DFT results

Sc4RhNi2 (space group R-3m), neutral Ni self-interstitial (Ni_i), 28-atom cell | LDA | mean density of states in a window of roughly ±0.4 eV centred on EF: 0.703 states/eV per atom
Bi3Te2S (space group P-3m1), Nb substituting for Bi (next to 3 S), 1 in 18 | r2SCAN+rVV10 | calculated HOMO-LUMO gap: 0.000 eV
Sc3BC3(110) (space group P4/mmm), 4.7 Å film | PBEsol | work function φ: 3.7 eV
MgPd14In (space group P4/mmm), neutral In-on-Pd antisite defect (In_Pd) (site 4 of 5), 32-atom cell, from the pure elements | rev-vdW-DF2 (remark: doubtful: it includes the strain energy of another functional's geometry) | formation energy E_f: -0.4 eV
Ag4Hg2SiGeSe4Te4 (space group C2) | HSE06 | ρ: 6.240 g/cm^3 | mean NN distance: 2.534 Å | lattice parameter a: 8.893 Å | cell length b: 11.88 Å | c-axis lattice parameter: 8.864 Å | lattice angle β of the conventional cell: 91.20 deg
Zr2WMo3 (space group R-3m), Nb incorporated on the W sublattice (Nb_W), 1 in 4 | LDA | mean density of states in a window of roughly ±0.4 eV centred on EF: 0.659 states/eV per atom
CsRhSe2(11-20) (space group P-3m1), 7.7 Å film | vdW-DF2 | IP: 3.5 eV
ScRhCuAl (space group F-43m), Mn incorporated on the Rh sublattice (Mn_Rh), 1 in 8 | r2SCAN | lattice parameter a: 6.210 Å | average distance from the impurity site to the 8 nearest atoms: 2.733 Å | change in average atomic volume: 0.707 %
IrPtSn4(101) (space group P4/mmm), 14.8 Å film | HSE06 | calculated electronic band gap: 0.0 eV
K3OBr (space group P4/mbm), neutral Br vacancy defect (Vac_Br), 30-atom cell | HSE06 | calculated maximum gap around the Fermi energy: 0.872 eV | calculated HOMO-LUMO gap: 0.396 eV | net spin magnetisation per cell: 1 Bohr magnetons | maximum local spin moment: 0.014 Bohr magnetons
TiNb2(110) (space group I4/mmm), 11.5 Å film | optB88-vdW | work function φ: 4.1 eV
Li2InGaTe4 (space group I-4) | HSE06 | calculated maximum gap around the Fermi energy: 2.447 eV | calculated HOMO-LUMO gap: 2.447 eV
Si7C5Ge2 (space group I-4m2), Bi substituting for Si (site 4 of 4), 14.3% Bi | LDA (remark: doubtful) | mean density of states in a window of roughly ±0.4 eV centred on EF: 0.265 states/eV per atom
Zn2CdHgTe4 (space group I-42m) | PBEsol | mean atomic volume: 31 Å3/atom
Ta6Ru7(10-11) (space group R-3m), 13.1 Å film | HSE06 | mean density of states in a window of roughly ±0.2 eV centred on EF: 0.626 states/eV per atom
RhAsTe (space group P2_13) | BEEF-vdW | calculated electronic band gap: 0.4 eV
Ge3SnPb4 (space group Cm) | SevenNet-l3i5 (machine-learned potential) (remark: doubtful: it relaxed to a cell whose proportions differ from the given one's by over 8%) | transverse acoustic velocity vT in polycrystalline form: 0.685 km/s | Debye characteristic temperature from elastic data: 71.08 K
InGa5AlAs7 (space group R3m), neutral As vacancy (site 5 of 7), 42-atom cell | r2SCAN (remark: doubtful) | net spin magnetisation per cell: 0.111 Bohr magnetons | maximum local spin moment: 0.016 Bohr magnetons
Pb8SSe7 (space group Pmmm), neutral S self-interstitial (S_i), 32-atom cell, from the pure elements | SevenNet-l3i5 (machine-learned potential) | formation energy E_f: 1.3 eV
In5AlP4Sb2 (space group P1), Ge incorporated on the In sublattice (Ge_In) (site 1 of 5), 1 in 20 | HSE06 (remark: doubtful: it includes the strain energy of another functional's geometry) | ΔE_sub: 0.9 eV
CsHg2GaSe4, (001) film, about 9 Å thick (on the ordered crystal's own axes) | r2SCAN | conduction band minimum below the vacuum level: 3.7 eV
CsRbK2Lu4P4O2 (space group Amm2) | MACE-MPA-0 (machine-learned potential) | compression modulus: 29 GPa
LaCoNiAs2 (space group Cmme), P substituting for As (4-fold site), 1 in 12 | r2SCAN+SOC | mean density of states in a window of roughly ±0.4 eV centred on EF: 0.563 states/eV per atom
AuZn4Ga(110) (space group P4/mmm), 7.3 Å film | PET-OMat-S (machine-learned potential) | surface energy γ: 0.4 J/m2
Ba2Au2Sn (space group Immm) | r2SCAN | mean atomic volume: 31 Å3/atom
CaAgGe2, slab model of the (010) surface, about 8 Å thick (on the ordered crystal's own axes), with Cd for the outermost Ag | HSE06 | mean density of states in a window of roughly ±0.2 eV centred on EF: 0.215 states/eV per atom
MnNiSe2 (space group P-3m1), neutral Se-on-Ni antisite defect (Se_Ni), 36-atom cell, from the pure elements | PET-OMat-S (machine-learned potential) | formation energy E_f: 2.6 eV
VRhSb(110) (space group F-43m), 6.4 Å film | PBEsol | mean density of states in a window of roughly ±0.2 eV centred on EF: 0.778 states/eV per atom | spin polarisation near the Fermi level: 67.83 % | maximum local spin moment: 1.455 Bohr magnetons
Cs2Mn3Se4 (space group Ibam), neutral Se vacancy defect (Vac_Se), 36-atom cell, from the pure elements | r2SCAN (remark: not the ground state) | formation energy E_f: 3.9 eV
Ca2Ru3O8(110) (space group C2/m), 14.9 Å film | r2SCAN | mean density of states in a window of roughly ±0.2 eV centred on EF: 0.265 states/eV per atom | maximum local spin moment: 1.250 Bohr magnetons
CaPtAl (space group Pbcm) | LDA | mean density of states in a window of roughly ±0.4 eV centred on EF: 0.459 states/eV per atom
Pd3Cu3Sn2 (space group Pmm2), neutral Cu-on-Pd antisite defect (Cu_Pd) (site 2 of 2), 32-atom cell | r2SCAN | mean density of states in a window of roughly ±0.4 eV centred on EF: 0.339 states/eV per atom